Computed values

With r2SCAN meta-GGA, we obtain for W replacing Al (W_Al) in corundum (Al2O3) (spin state with total moment 1 μB for defect charge -2 and 0 μB for defect charge -3) (remark: one charge is never the lowest (negative U); one vibration describes it poorly; a lower state was found; such barriers missed their lab check, and real ones can be far lower) a classical electron trapping barrier from configuration-coordinate potential energy curves, defect charge -2 before capture of 0.36 eV and a Marcus barrier for electron capture in charge state -2 of 0.22 eV.

Calculations on Al on Ga's site next to a vacancy of Zn in InGaZnO4 (P2/m) (with its cations ordered, net spin 1 μB at charge +1 and 0 μB at charge 0) with HSE06 hybrid DFT (remark: one charge is never the lowest (negative U); the carrier changes its orbital on the way; such barriers missed their lab check, and real ones can be far lower) yield a classical electron trapping barrier from configuration-coordinate potential energy curves, defect charge +1 before capture of 0.00 eV, a Marcus barrier for electron capture in charge state +1 of 0.02 eV and a Marcus activation energy for hole capture by the defect in charge state 0 of 0.00 eV.

Calculations on the Al–Al complex (Al_Hf–Al_Hf) in m-HfO2 (net magnetization 1 μB (q = -1), 0 μB (q = -2), metastable geometry for q = -1) with DD-r2SCAN (remark: one charge is never the lowest (negative U); the host also self-traps holes; from an extrapolated curve; such barriers missed their lab check, and real ones can be far lower) yield an E_b,p (classical, CC diagram, q = -2 before capture) of 0.03 eV and a Marcus activation energy for hole capture by the defect in charge state -2 of 0.01 eV.

With HISS, we obtain for Pt on Zr's site in monoclinic ZrO2 (P21/c) (net spin 0 μB at charge 0 and 1 μB at charge -1) (remark: one charge is never the lowest (negative U); from an extrapolated curve; such barriers missed their lab check, and real ones can be far lower) a classical electron trapping barrier from configuration-coordinate potential energy curves, defect charge 0 before capture of 0.10 eV.

With HSE06 hybrid DFT, we obtain for the vacancy–Y complex (V_O–Y_Zr) in HfZrO4 (Pc) (O position, neighbour shell 1 Hf + 2 Zr averaging 2.11 Å, spin moment 1 μB at q = 0, 0 μB at q = -1, metastable at q = -1) (remark: the pair isn't bound at some charges; such barriers missed their lab check, and real ones can be far lower) a classical electron trapping barrier from configuration-coordinate potential energy curves, defect charge 0 before capture of 0.03 eV and a Marcus barrier for electron capture in charge state 0 of 0.02 eV.

With DD-r2SCAN, we obtain for the vacancy–B complex (V_N–B_Al) in AlN (net magnetization 1 μB (q = -2), 0 μB (q = -3), metastable geometry for q = -2) (remark: it has rearranged away from the named sites; one charge is never the lowest (negative U); the same atoms are lower as another defect; such barriers missed their lab check, and real ones can be far lower) a classical electron trapping barrier from configuration-coordinate potential energy curves, defect charge -2 before capture of 0.00 eV and a Marcus barrier for electron capture in charge state -2 of 0.00 eV.

With DD-r2SCAN, we obtain for the Si–Sb complex (Si_i–Sb_Si) in Si (spin state with total moment 1 μB for defect charge 0 and 0 μB for defect charge -1) (remark: it has rearranged away from the named sites; such barriers missed their lab check, and real ones can be far lower) a classical electron trapping barrier from configuration-coordinate potential energy curves, defect charge 0 before capture of 1.27 eV and a Marcus barrier for electron capture in charge state 0 of 0.55 eV.

Calculations on Se replacing O (Se_O) in β-Ga2O3 (O site, CN = 3 (Ga), d_avg = 1.91 Å, M = 1 μB (q = +3), 0 μB (q = +2)) with DD-r2SCAN (remark: one charge is never the lowest (negative U); the host also self-traps holes; such barriers missed their lab check, and real ones can be far lower) yield an E_b,p (classical, CC diagram, q = +2 before capture) of 0.02 eV and a Marcus activation energy for hole capture by the defect in charge state +2 of 0.01 eV.

Calculations on Co replacing Ti (Co_Ti) in anatase TiO2 (spin state with total moment 4 μB for defect charge -1 and 3 μB for defect charge -2) with DD-r2SCAN (remark: the host also self-traps holes; from an extrapolated curve; such barriers missed their lab check, and real ones can be far lower) yield an E_b,p (classical, CC diagram, q = -2 before capture) of 0.77 eV.

Calculations on an O self-interstitial (O_i) in hexagonal La2O3 (P-3m1) (net magnetization 0 μB (q = 0), 1 μB (q = -1), metastable geometry for q = -1) with r2SCAN meta-GGA (remark: one charge is never the lowest (negative U); depends on the cell's size; from an extrapolated curve; such barriers missed their lab check, and real ones can be far lower) yield a classical electron trapping barrier from configuration-coordinate potential energy curves, defect charge 0 before capture of 0.18 eV and a Marcus barrier for electron capture in charge state 0 of 0.18 eV.

Calculations on the vacancy–Al complex (V_Ga–Al_Ga) in GaN (net magnetization 2 μB (q = +1), 3 μB (q = 0), metastable geometry for q = +1) with HISS (remark: may be a broken-symmetry spin state; the spin is unsure; the carrier's state changes on the way, so the curve is extrapolated; the carrier changes its orbital on the way; from an extrapolated curve; such barriers missed their lab check, and real ones can be far lower) yield a classical electron trapping barrier from configuration-coordinate potential energy curves, defect charge +1 before capture of 1.97 eV.

Calculations on Ru replacing Ti (Ru_Ti) in tetragonal SrTiO3 (spin state with total moment 1 μB for defect charge -1 and 0 μB for defect charge -2) with DD-r2SCAN (remark: the carrier changes its orbital on the way; depends on the cell's size; may include a distortion of the host itself; such barriers missed their lab check, and real ones can be far lower) yield a classical electron trapping barrier from configuration-coordinate potential energy curves, defect charge -1 before capture of 0.01 eV, a Marcus barrier for electron capture in charge state -1 of 0.01 eV and a Marcus activation energy for hole capture by the defect in charge state -2 of 2.19 eV.

With HISS, we obtain for the vacancy–C complex (V_N–C_N) in beta-Si3N4 (first N site 3-coordinate by Si, mean 1.73 Å, second N site 3-coordinate by Si, mean 1.74 Å, spin-only moments 1 μB (charge -1) and 0 μB (charge -2), charge -2 in a higher-lying local minimum) (remark: the pair isn't bound at some charges; such barriers missed their lab check, and real ones can be far lower) a classical electron trapping barrier from configuration-coordinate potential energy curves, defect charge -1 before capture of 0.34 eV, a Marcus barrier for electron capture in charge state -1 of 0.17 eV and a Marcus activation energy for hole capture by the defect in charge state -2 of 2.19 eV.

Calculations on Os replacing In (Os_In) in c-In2O3 (In site, CN = 6 (O), d_avg = 2.18 Å, M = 2 μB (q = +3), 3 μB (q = +2), metastable at q = +3) with HISS (remark: the carrier changes its orbital on the way; the host also self-traps holes; such barriers missed their lab check, and real ones can be far lower) yield an E_b,p (classical, CC diagram, q = +2 before capture) of 0.06 eV and a Marcus activation energy for hole capture by the defect in charge state +2 of 0.07 eV.

With DD-r2SCAN, we obtain for the H–S complex (H_i–S_C) in cubic diamond (C) (spin state with total moment 1 μB for defect charge 0 and 0 μB for defect charge -1) (remark: such barriers missed their lab check, and real ones can be far lower) a classical electron trapping barrier from configuration-coordinate potential energy curves, defect charge 0 before capture of 0.01 eV and a Marcus barrier for electron capture in charge state 0 of 0.01 eV.

With r2SCAN meta-GGA, we obtain for C on Si's site next to F on C's site in 4H-SiC (P63mc) (on the hexagonal site of Si and the quasi-cubic site of C, net spin 1 μB at charge 0 and 0 μB at charge -1) (remark: from an extrapolated curve; such barriers missed their lab check, and real ones can be far lower) an E_b,p (classical, CC diagram, q = -1 before capture) of 1.01 eV.